- IrMn7 (No. 225), (210) facet: DFT (r2SCAN) surface energy per unit area 2.07 J/m2
- NiFe2O4 (NFO) (No. 74), (130) facet: DFT (r2SCAN) (remark: may be polar) surface energy per unit area 1.41 J/m2
- Sc2CF2 (P-3m1), (0001) surface: r2SCAN+rVV10 surface energy per unit area 0.25 J/m2
- ZnMgLi2P2 (No. 115), (100) facet: DFT (r2SCAN) surface energy per unit area 0.70 J/m2
- LiBa4YIr2O12 (R-3m), (0001) surface: DFT (r2SCAN) surface energy per unit area 0.69 J/m2
- Re8Ir8Cu7AgS32 (No. 121), (100) facet: DFT (r2SCAN) surface energy per unit area 0.85 J/m2
- MnTe2 (manganese ditelluride) (No. 58), (010) facet: DFT (r2SCAN) surface energy per unit area 0.33 J/m2
- wurtzite-derived zinc silicon nitride, (320) facet: DFT (r2SCAN) (remark: may be polar) surface energy per unit area 2.36 J/m2
- Re2TaC (No. 139), (112) facet: DFT (r2SCAN) surface energy per unit area 2.81 J/m2
- SnZrS3 (No. 62), (001) facet: DFT (r2SCAN) surface energy per unit area 0.09 J/m2
- BeB9O13(OH)3 (P1), (100) surface: DFT (r2SCAN) surface energy per unit area 0.21 J/m2
- Zr3Sc2S5 (No. 187), (20-21) facet: r2SCAN+rVV10 surface energy per unit area 1.59 J/m2
- Fe2BaN2 (No. 72), (001) facet: DFT (r2SCAN) surface energy per unit area 0.64 J/m2
- TcRe2O7 (No. 119), (100) facet: DFT (r2SCAN) surface energy per unit area 1.03 J/m2
- MoCs10As14O3SI2 (No. 1), (001) facet: r2SCAN+rVV10 surface energy per unit area 0.15 J/m2
- AlFeIr2 (No. 225), (110) facet: DFT (r2SCAN) surface energy per unit area 2.24 J/m2
- SnGeTe2 (Pm), (111) surface: r2SCAN+rVV10 surface energy per unit area 0.37 J/m2
- Sc4O5 (No. 87), (130) facet: DFT (r2SCAN) surface energy per unit area 1.12 J/m2
- Gd2SiO5 (gadolinium orthosilicate) (No. 14), (10-2) facet: DFT (r2SCAN) surface energy per unit area 0.94 J/m2
- KBe5Al4B11O28 (P2), (10-1) surface: DFT (r2SCAN) (remark: perhaps lowered by a distortion) surface energy per unit area 1.39 J/m2
- Al4Ir3Mn4 (No. 123), (313) facet: DFT (r2SCAN) surface energy per unit area 1.91 J/m2
- CuAuGa2Al2 (P4mm), (102) surface: DFT (r2SCAN) surface energy per unit area 1.08 J/m2
- ScHf2Ni9 (R-3m), (0001) surface, no spin: DFT (PBEsol) surface energy per unit area 2.31 J/m2
- Pb3Zr8MgC6 (No. 193), (11-20) facet: DFT (r2SCAN) surface energy per unit area 1.66 J/m2
- Ba3WO6 (tribarium tungstate) (No. 225), (210) facet: DFT (r2SCAN) (remark: perhaps lowered by a distortion) surface energy per unit area 0.44 J/m2
- FeN (iron mononitride) (No. 131), (113) facet: DFT (r2SCAN) surface energy per unit area 1.42 J/m2
- Be2As2O7 (No. 2), (010) facet: DFT (r2SCAN) surface energy per unit area 0.55 J/m2
- NiTe2 (nickel ditelluride) (No. 227), (210) facet, ISPIN = 1: r2SCAN+rVV10 surface energy per unit area 0.62 J/m2
- Mn4Ta3Zr (No. 229), (110) facet, ISPIN = 1: DFT (r2SCAN) surface energy per unit area 3.03 J/m2
- SnHg2Sc (No. 139), (112) facet: r2SCAN+rVV10 surface energy per unit area 0.75 J/m2
- Al2CuAgS4 (No. 7), (010) facet: DFT (r2SCAN) surface energy per unit area 0.55 J/m2
- Pt4Ni3 (No. 71), (701) facet: DFT (r2SCAN) surface energy per unit area 1.74 J/m2